First-principles data

| Crystal | Symmetry | System | Functional | Bader charge on H for defect charge state q = +1 [e] |
|---|---|---|---|---|
| rock-salt PbSe | Fm-3m | H on Se's site | r2SCAN+rVV10 | -0.44 |